[HSE] wurtzite OZn (P6₃mc), Na_Zn-Na_Zn complex, charge -1, spin 1/2, about Cs symmetry, nucleus: O with 3 Zn at 1.92 to 1.93 Å and 1 Na at 2.19 Å, 3.3 Å from the atom with the most spin: isotropic ¹⁷O hyperfine coupling a = -3.39 MHz, axial ¹⁷O hyperfine coupling b (A∥ = a + 2b) = -4.51 MHz, quadrupole coupling eQVzz/h of ¹⁷O = 3.55 MHz, field-gradient asymmetry η = 0.16, net spin on the atom (in its Voronoi cell) = 0.025 electrons, net s spin on the atom (in its PAW sphere) = 0.001 electrons
[PBEsol on r2SCAN geometries] Sn substituting for Ru in amorphous Ru₇₂B₂₈, averaged over sites (remark: not checked against measurements; a learned potential made the glass): substitution energy (against bulk Sn and bulk Ru) = 0.49 eV
[r²SCAN] amorphous gallium zinc oxide with an atomic Ga:Zn ratio of 1:2, Zn atom (bonded to 4 O; to 5 O without the defect; 3.64 Å from the defect) at interstitial H (charge +1; as a hydroxyl; nearest metals Zn at 2.2 Å, Ga at 2.5 Å, Zn at 2.5 Å, Zn at 2.9 Å and Ga at 3.0 Å) (remark: not checked against measurements; a learned potential made the glass; without the cell's charged background, about 0.2 eV higher per unit of positive charge; with the core hole its sign may differ): initial-state Zn 1s binding-energy shift (relative to its element's mean in the defect-free film) = 0.56 eV, initial-state Zn 1s binding-energy shift (relative to the same atom without the defect) = 0.53 eV
[PW6B95-D3(BJ)//ωB97X-D3(BJ)] protonolysis reaction Si(CH₃)₂(OH)₂(g) + H₂O(g) → Si(CH₃)(OH)₃(g) + CH₄(g) (remark: the same calculation in ωB97M-V missed its lab check on activation energies): activation enthalpy at 298 K (from separated reactants, singlet path) = 162.5 kJ/mol
[LAK on r2SCAN geometries] amorphous In-Ga-Zn oxide (In:Ga:Zn = 2:3:1), O atom (bonded to 1 In and 2 Ga; 3.29 Å from the defect) at an O vacancy holding one H (charge +1; as H on metal; the missing O was bonded to 2 In and 2 Ga; nearest metals Ga at 1.9 Å, Ga at 2.4 Å, In at 2.4 Å, In at 2.8 Å and In at 3.4 Å) (remark: such values missed their lab check; a learned potential made the glass): quadrupole coupling C_Q of ¹⁷O = 5.13 MHz
[RPBE//rev-vdW-DF2] Si₂H₆ adsorbed on Co/Si-terminated CoSi(100) precovered with 1.9 (EtCp) per nm², supercell area of 1.56 nm² (remark: the same calculation in rev-vdW-DF2 missed its lab check on clean surfaces; it may split as it lands): adsorption energy (negative if bound) = -1.16 eV
[r2SCAN+rVV10] lone calcium adatom on suspended monolayer 1H-WS₂ with one W vacancy and its entire first S coordination shell of six atoms also vacant, as adsorbed (remark: this method missed its lab check): distance from the sheet's mid-plane = 1.41 Å
[RPBE//r2SCAN+rVV10] Ge(100)-(2×1), with one H on each dimer atom, reaction Ge-H* + Ti(NMe2)4 → Ge-NMe2* + TiH(NMe2)3 (ligand's swap with surface hydrogen), 1.28 nm² cell (remark: not checked against measurements): adsorption energy before reaction (negative if bound) = 0.61 eV, reaction energy (from the separated reactants to the separated products) = 1.10 eV, reaction energy (from the separated reactants to the adsorbed products, before desorption) = 2.15 eV, desorption energy of the gaseous product = -1.05 eV
[PBE0-D3(BJ)/SMD//B3LYP-D4 with no outer waters] aqueous conversion of [Ce(NO3)(H2O)8]³⁺ (tricapped trigonal prismatic, singlet, ligand bound by 1 O) to [Ce(NO3)(H2O)6]³⁺ (dodecahedral, singlet, ligand bound by 2 O), balanced by liquid water; ligand, in any protonation state: nitrate (remark: not checked against measurements): standard Gibbs energy change at 25 °C = -13.8 kJ/mol
[r2SCAN with semicore states] amorphous In2O3, O atom (bonded to 4 In at 2.17 to 2.46 Å), defect-free, quenched sample 7 (remark: such values missed their lab check; a learned potential made the glass): quadrupole coupling C_Q of ¹⁷O = 3.44 MHz
[HSE06 on r2SCAN geometries] amorphous indium zinc oxide with an atomic In:Zn ratio of 1:5, pristine (remark: such values missed their lab check; a learned potential made the glass): mean size of the quadrupole coupling C_Q of ¹⁷O (mean over 6 quenched samples) = 2.51 MHz, mean size of the quadrupole coupling C_Q of ¹⁷O (lowest of 6 quenched samples) = 2.41 MHz, mean size of the quadrupole coupling C_Q of ¹⁷O (highest of 6 quenched samples) = 2.65 MHz, scatter (1σ) of the mean size of the quadrupole coupling C_Q of ¹⁷O (over 6 quenched samples) = 0.09 MHz, mean size of the quadrupole coupling C_Q of ⁶⁷Zn (mean over 6 quenched samples) = 20.5 MHz, mean size of the quadrupole coupling C_Q of ⁶⁷Zn (lowest of 6 quenched samples) = 19.4 MHz
[r2SCAN+rVV10//rev-vdW-DF2] reaction Sc(acac)3* → Sc(acac)2* + acac* on Al/Sc-terminated Al3Sc(111) precovered with 15.3 Al per nm², 2.03 nm² cell, acac: acetylacetonate (remark: the same calculation in rev-vdW-DF2 missed its lab check on clean surfaces' barriers; the barrier may be far too high, as the path may not begin at the reactant's lowest pose; the surface itself rearranges; DFT didn't follow the whole path; it binds differently on the clean surface): energy of the transition state less that on the clean surface, both relative to the gas = 0.98 eV
[RPBE at r2SCAN's lattice] cubic O₃Y₂, Si_Y-Hᵢ complex, charge state +2, C1 symmetry: bond length H-O (at the defect) = 0.995 Å, distance H···O (to the nearest acceptor that the defect's H faces) = 1.749 Å, mean distance from Si to 4 O neighbours (for the defect's Si) = 1.698 Å
[HSE] quartz (O₂Si) (P3₂21), C_O-Kᵢ complex, total magnetic moment 1 μB for q = +2 and 2 μB for q = +1, metastable configuration at q = +1 (remark: it has rearranged away from the named sites): mass-weighted displacement ΔQ between the charge states (+2/+1) = 8.46 amu^½ Å, largest displacement of an atom between the charge states (+2/+1) = 0.77 Å
[RPBE + harmonic transition-state theory on rescaled r2SCAN geometries and vibrations] AlCV₂ (P6₃/mmc), N hopping between interstitial positions, fast-diffusion direction, which lies in the (001) plane, NH₃/H₂ atmosphere at 1 bar per gas, dilute-limit model excluding compound formation (remark: not checked against measurements; one saddle of the network is mostly a move of host atoms, with an assumed prefactor; beyond the dilute limit, so only a formal value): log10 of the permeability in atoms/(m s) (400 °C) = 7.6, log10 of the permeability in atoms/(m s) (800 °C) = 13.7
[PBE0-D3(BJ)//ωB97X-D3(BJ)] gas-phase ligand exchange Rh(C2H4)2(acac) + Si2H6 → RhH(C2H4)2 + CH3C(O)CHC(CH3)OSiH2SiH3, acac: acetylacetonate (remark: not checked against measurements): reaction enthalpy at 298 K = 97.0 kJ/mol
[LAK on r2SCAN geometries] amorphous Ga-Zn oxide (Ga:Zn = 5:1), Zn atom (bonded to 5 O at 1.97 to 2.23 Å), defect-free, quenched sample 3 (remark: such values missed their lab check; a learned potential made the glass): quadrupole coupling C_Q of ⁶⁷Zn = -11.4 MHz
[HSE06 on r2SCAN geometries] Sb-substituted ZnSe (F-43m, Se-site dopant fraction 6.25%, dopant concentration 1.4×10²¹ cm⁻³), periodic neutral impurities, r2SCAN lattice of the undoped host, spin-orbit coupling neglected (remark: not checked against measurements; its carriers are neither clearly free nor bound; the valence band edge is ill-defined): calculated mean energy of the majority-spin Sb p level in the gap (above the valence band edge) = 0.04 eV, calculated bottom of the majority-spin Sb p level in the gap (above the valence band edge) = -0.16 eV, calculated top of the majority-spin Sb p level in the gap (above the valence band edge) = 0.20 eV, filling of the majority-spin Sb p level in the gap = 100 %, share on Sb of the majority-spin Sb p level in the gap = 38 %
[HSE] interstitial silver near the interface between amorphous HfO₂ and the underlying amorphous InGaZn₄O₇, a-InGaZn₄O₇, 3.7 Å from interface 2, bonding 4 O (charge +5) / 3 O + 3 Zn (charge +1) (remark: one site in one model; a metastable level; the glass itself may hold the carrier; includes a wider rearrangement of the stack; the defect moves or rebonds away from this site; its depth differs with its charge; includes rebonding): vertical level above valence band of amorphous InGaZn4O7 (charge +2 to +1) = 2.56 eV, relaxation energy after the vertical transition (charge +2 to +1) = 1.85 eV, mass-weighted displacement ΔQ between the charge states (+2/+1) = 40.1 amu^½ Å
[HSE06 on r2SCAN geometries] amorphous mixed oxide of indium, gallium and zinc in the atomic proportions 1:4:1, O atom (bonded to 2 Ga and 1 Zn; 3.33 Å from the defect) at interstitial H (charge -1; as H on metal; nearest metals Zn at 1.8 Å, In at 1.9 Å, Ga at 2.9 Å, Zn at 2.9 Å and In at 3.1 Å) (remark: such values missed their lab check; a learned potential made the glass; usually not the lowest form at this charge): quadrupole coupling C_Q of ¹⁷O = 4.98 MHz
[DD-PBE0 on HSE06 geometries] wurtzite AlN (P6₃mc), Hf_Al-Hf_Al complex, charge 0, spin 1, about Cs symmetry, nucleus: N with 2 Al at 1.80 to 1.85 Å and 2 Hf at 2.06 Å, 2.06 Å from the atom with the most spin (remark: the ground state is unsure): isotropic ¹⁴N hyperfine coupling a = 0.54 MHz, axial ¹⁴N hyperfine coupling b (A∥ = a + 2b) = 1.14 MHz, quadrupole coupling eQVzz/h of ¹⁴N = 0.56 MHz, net spin on the atom (in its Voronoi cell) = 0.121 electrons
[optB88-vdW//rev-vdW-DF2] reaction SiH3CH3* → CH3* + SiH3* on Ru/Si-terminated CsCl-type RuSi(110) precovered with 8.2 CH3 per nm², supercell area of 0.97 nm² (remark: the same calculation in rev-vdW-DF2 missed its lab check on clean surfaces' barriers; the surface itself rearranges; the layer rearranges into a higher form than its reference, and a lower one may exist; the saddle has no imaginary mode on a rigid slab; the saddle is mainly another motion than the bond's breaking): activation barrier from the adsorbed reactant = 2.21 eV, reverse activation barrier from the separately adsorbed products = 1.10 eV
[r²SCAN] monoclinic Ga₂O₃, Zr_Ga-Oᵢ complex, charge-state-specific ground-state geometry (remark: the pair may not be bound; the supercell may bias an open shell's anisotropy; not checked against measurements): slope of the formation energy with tensile biaxial strain in the (001) plane (charge +2, Fermi level at the valence band top) = -249 meV/%, slope of the formation energy with tensile strain under uniaxial stress along [100] (charge +2, Fermi level at the valence band top) = -17 meV/%
[r2SCAN-D4/SMD//B3LYP-D4] Si-O scission in Si(CH₂CH₂CF₃)(OH)₂-OSiH₃ by H₃O⁺-mediated hydrolysis in water, modelling a low-k film or a silane-derived monolayer, microsolvated by 3 extra waters, 1 mol/L etchant, associative route (remark: this method missed its lab check; probably too high, as the hydronium must stay beside the bond): Gibbs energy of the reactant complex relative to the separated reactants (25 °C) = 35.9 kJ/mol, Gibbs energy of the first transition state relative to the separated reactants (Si-O forms and 2 H transfers, 25 °C) = 91.4 kJ/mol, Gibbs energy of the intermediate relative to the separated reactants (adduct, 25 °C) = 84.5 kJ/mol, Gibbs energy of the second transition state relative to the separated reactants (Si-O breaks and H transfer, 25 °C) = 92.0 kJ/mol, Gibbs energy of the product complex relative to the separated reactants (25 °C) = 48.6 kJ/mol
[r²SCAN] substitutional Sn on an Ga site near the amorphous HfO₂/amorphous InGaZnO₄ interface, a-InGaZnO₄ side of interface 2, d = 2.4 Å (remark: one site in one model; shallow levels aren't counted): stable charge across the gap of amorphous InGaZnO4 = 1 e
[HSE06//r2SCAN+rVV10] GaN(0001) with 75% of the surface Ga atoms terminated by NH₂ and 25% by NH₃, after replacement of 8.6 NH₂/nm² with Br, removal of one surface atom as GaBr3(g), 1.05 nm² supercell (remark: not checked against measurements; a rebuilt layer, which a real surface needn't reach; an upper bound; the polar slab has an unscreened field): removal energy (at the easiest site found, with any ligands taken from the surface) = 1.27 eV
[binary-encounter-Bethe (BEB) theory on G0W0 levels//ωB97X-D3(BJ)] gaseous SiH2(OEt)2, name: diethoxysilane (remark: not checked against measurements): total electron-impact ionization cross section at 100 eV = 18.2 Å², total electron-impact ionization cross section at 200 eV = 14.6 Å², total electron-impact ionization cross section at 500 eV = 8.66 Å², total electron-impact ionization cross section at 1000 eV = 5.27 Å²
[transition-state theory with Eckart tunneling on PBE0-D3(BJ)//ωB97X-D3(BJ)] protonolysis reaction Si(OCH₃)₄(g) + HI(g) → SiI(OCH₃)₃(g) + CH₃OH(g) (remark: the same calculation in ωB97M-V missed its lab check on rates): log10 of the rate constant in cm³ molecule⁻¹ s⁻¹ (100 °C, high-pressure limit) = -24.5, log10 of the rate constant in cm³ molecule⁻¹ s⁻¹ (200 °C, high-pressure limit) = -22.2, log10 of the rate constant in cm³ molecule⁻¹ s⁻¹ (300 °C, high-pressure limit) = -20.7, log10 of the rate constant in cm³ molecule⁻¹ s⁻¹ (400 °C, high-pressure limit) = -19.6
[HSE] O vacancy with added H near the interface of nitrided SiO2 on the polar faces of 4H-SiC, nitrided SiO₂/4H-SiC(0001̄) C-face interface 2, 0.6 Å into the amorphous SiO₂ (remark: one site in one model; this method missed its lab check): isotropic Si-29 hyperfine coupling of the atom with the most spin (charge state 0) = -1054.7 MHz
[transition-state theory with Eckart tunneling on ωB97M-V//ωB97X-D3(BJ)] gas-phase reaction CoCp(CO)2 + Si(OCH3)(OSiH3)3 → Co(CH3O)(CO)2 + Si(OSiH3)3(cyclo[CHCHCHCHCH]), second reactant: a molecular model of a methoxy group; surface modeled: silica (remark: not checked against measurements; a lower saddle may exist; needs a change of spin, so may be far slower; another path, which needs no crossing of spins, may set the rate): log10 of the rate constant in cm³ molecule⁻¹ s⁻¹ (100 °C, triplet path, high-pressure limit) = -38.8, log10 of the rate constant in cm³ molecule⁻¹ s⁻¹ (200 °C, triplet path, high-pressure limit) = -33.1, log10 of the rate constant in cm³ molecule⁻¹ s⁻¹ (300 °C, triplet path, high-pressure limit) = -30.1, log10 of the rate constant in cm³ molecule⁻¹ s⁻¹ (400 °C, triplet path, high-pressure limit) = -28.1
[rev-vdW-DF2] dissociation of adsorbed CH₃NH₂ into adsorbed CH₂NH₂ and H on the Al/Ru-terminated RuAl(110) surface (remark: this method missed its lab check): activation barrier from the adsorbed reactant = 0.69 eV, energy of the transition state relative to the gas-phase reactant = -0.55 eV
[HSE06 + transition-state theory with a kT/h prefactor] V_O near the interface of orthorhombic HfO₂ with its (100) face on amorphous SiO₂, 1.9 Å into the amorphous SiO2 from interface 1, total charge +1, reaction: Si-H-Si → Si-Si + H on a nearby anion (remark: one path at one site in one model; not checked against measurements): log10 of the zero-point-corrected forward rate per second (at 125 °C) = -6.5, log10 of the zero-point-corrected forward rate per second (at 400 °C) = 1.7, log10 of the zero-point-corrected reverse rate per second (at 125 °C) = -30.0, log10 of the zero-point-corrected reverse rate per second (at 400 °C) = -12.3